{"compound": "ordered Si0.25Ge0.75S", "space_group": "C2", "method": "HSE06+D3", "volume [Å^3/atom]": 26.2}
{"compound": "Ru3Rh2CoAl6", "space_group": "C2/m", "system": "Pd substituting for Ru (site 1 of 2), 1 in 6", "method": "SOGGA", "D(E) averaged from about 0.4 eV below to about 0.4 eV above E_F [states/eV per atom]": 0.316}
{"compound": "TaCo2Al", "space_group": "Fm-3m", "system": "Nb substituting for Al, 1 in 8", "method": "r2SCAN", "lattice parameter along the a axis [Å]": 5.956, "average bond length at the dopant site (8 nearest neighbors) [Å]": 2.598, "per-atom volume change ΔV/V_0 [%]": 1.785}
{"compound": "AuV2S4", "space_group": "Imm2", "system": "(1 1 0) face, 6.1 Å thick", "method": "PBEsol", "WF [eV]": 5.01}
{"compound": "Al2Pd5Mg", "space_group": "Fmmm", "method": "PBEsol", "D(E) averaged from about 0.4 eV below to about 0.4 eV above E_F [states/eV per atom]": 0.347}
{"compound": "Ga6AlAs6Sb", "space_group": "R3m", "system": "neutral Sb interstitial, 42-atom cell", "method": "r2SCAN", "calculated energy of the lowest unoccupied state relative to the highest occupied state [eV]": 0.000}
{"compound": "Cu5AuPt6", "space_group": "Immm", "system": "(0 1 0) face, 10.9 Å thick", "method": "GAM", "WF [eV]": 5.11}
{"compound": "CaSr2P4", "space_group": "Fdd2", "system": "(0 1 0) face, 8.6 Å thick", "method": "PBEsol", "calculated minimum direct band gap [eV]": 0.991}